DFT results

Calculations on K2NiF4-type Rb2ZnF4 with AM05 (remark: without LO-TO splitting) yield a top optical phonon of 346 cm-1.

With DFT-PBEsol, we obtain for RbKS5 in Cm, No. 8 (under an applied pressure of 1.5 GPa) a static permittivity of 6.

Calculations on KNbSe3 in R-3, No. 148 with HSE03 yield a calculated band gap of 1.5 eV.

With r²SCAN+D3(BJ), we obtain for Cd3InGa2Sb3S3 in Cm, No. 8 (remark: doubtful: it includes the strain energy of another functional's geometry) an energy of formation of -0.5 eV/atom.